First-principles data

ordered Sn0.25Si0.75 in Pmmn, -2.25% biaxial strain in the (010) plane | HSE06 hybrid DFT | frequency of the lowest Γ-point optical mode (negative values denote imaginary frequencies): 74.74 cm⁻¹
Al2B2N2SbAs in Cm, on the lattice of Ga2B2N2SbAs | HISS (remark: doubtful) | theoretical smallest direct gap: 0.352 eV